DFT results

- SrGeO2(OH)2 (Fdd2): HSE06 minimum direct CB1–CB2 splitting near the CBM (HSE06, up to 5 eV) 2.70 eV
- Ca2SeS (P-6m2): DD-RSH-CAM with spin-orbit coupling calculated energy band gap 4.0 eV
- Zn$_{17}$Cd$_{18}$BaSe$_{36}$ (P-4m2, tetragonal): HSEsol mean atomic volume 26 A^3/atom
- Ti2Mo2Au6N3 (R-3m): r²SCAN D$_{calc}$ 14.02 g/cm³, formation energy with respect to competing phases 47 meV per atom, cohesive energy 4.91 eV/atom, density of states at the Fermi level 0.41 per eV per atom
- Ag$_{10}$RuP$_4$O$_{16}$F (C2, monoclinic): r²SCANh ΔE$_f$ -1.3 eV/atom
- Bi2Mg5NiO9 (Aem2): r²SCAN+U mean atomic volume 12 A^3/atom
- BaMn4FeGe3 (P4/mmm): r²SCAN ΔE$_f$ -0.3 eV/atom
- Ba2Sc4Pt3Sb4S2 (P-4m2): r²SCAN mean atomic volume 25 A^3/atom
- BaGeF$_6$ (barium fluorogermanate) (R-3m, rhombohedral): r²SCAN electronic part of the relative permittivity at the r²SCAN level 2.25
- MgCaSbBr (P6$_3$mc, hexagonal): r²SCAN+rVV10 incompressibility 37 GPa
- IrY$_2$Ge$_6$ (Cmce, orthorhombic), (1 1 0) facet: r²SCAN surface energy 1.2 J/m^2
- Ca₃TeSeS (#44): r²SCAN+rVV10 incompressibility 51 GPa
- FeBa$_3$Si$_2$O$_8$ (C2/m, monoclinic), H interstitial defect: r²SCAN (remark: may include the filling of a band) interstitial hydrogen binding energy -1.25 eV
- Zn2SI2 (P-3m1): r²SCAN+rVV10 ΔE$_f$ -0.5 eV/atom
- Bi$_2$SCl$_4$ (I4/mcm, tetragonal): r²SCAN+D4 mean atomic volume 28 A^3/atom
- Ir$_2$RuZr (P4/mmm, tetragonal), (1 1 1) facet: learned potential, on a structure that it relaxed and DFT didn't CO adsorption energy E$_{ads}$ by machine-learned force field (MLFF-optimised geometry, not re-optimised with DFT) -1.97 eV